{"formula": "Cu5GaAl2", "sg": "I4/mmm", "case": "(100) surface, 8.4 Å film", "xc": "PET-OMAD-S (machine-learned potential)", "surface energy per unit area [J m⁻²]": 1.04}
{"formula": "Sc6MnAs2", "sg": "P-62m", "case": "(10-10) surface, 12.5 Å film", "xc": "r²SCAN+rVV10", "surface energy per unit area [J m⁻²]": 1.28}